{"formula": "InGa2N3", "sg": "Cc", "xc": "r2SCANh", "remark": "without LO-TO splitting", "highest Γ-point phonon frequency [1/cm]": 683}
{"formula": "Pd₂HfS₆", "sg": "#164", "xc": "r2SCAN+rVV10", "G [GPa]": 22, "Young's modulus (Y) [GPa]": 55}